Calculated properties

crystal  symmetry  case  theory  remark  result
tetragonal Y$_{3}$ZnIn$_{2}$  #123  -  HSE06  -  DOS within ~0.4 eV of E$_{F}$ 0.444 states/eV per atom; maximum zone-centre vibrational frequency of the computational cell 191.4 cm^-1
tetragonal PdNiGe  #129  -  SevenNet-l3i5 (machine-learned potential)  -  volume per atom 13.9 Å³/atom
orthorhombic InAlPSb  #25  -2% biaxial strain parallel to (001)  SevenNet-l3i5+D3(BJ) (machine-learned potential)  -  strain energy per atom 5.518 meV per atom; mean in-plane normal stress in the tension-positive convention -1.641 GPa
orthorhombic strontium monosilicide  #62  -  HSE06  -  computed electronic band gap 0.00 eV
CsTlZrBr6  R3  -  mTASK  -  average electron effective mass 2.02 m_0
monoclinic HfZr$_{5}$In$_{3}$N$_{3}$  #8  -  PBEsol  without LO-TO splitting  highest phonon wavenumber at q = 0 (without LO–TO splitting) 528 cm^-1
monoclinic Mo$_{3}$WO$_{12}$  #8  -2.4% biaxial strain parallel to (001)  PBEsol  -  volume per atom 13.8 Å³/atom
tetragonal YTi$_{2}$AlC  #123  -  r2SCAN  -  computed electronic band gap 0.00 eV
tetragonal Pt$_{4}$Au  #87  -  EAM (force field)  -  volume per atom 15.4 Å³/atom
antiperovskite Cr3GaN  Pm-3m  -  PET-OMAD-S (machine-learned potential)  -  incompressibility 239 GPa
orthorhombic ScIn$_{2}$AlN$_{4}$  #65  -  r2SCAN  -  frequency of the lowest Γ-point optical mode (negative values denote imaginary frequencies) 78.82 cm^-1
cubic MnRuNiAl  #216  -  PBEsol  -  incompressibility 205 GPa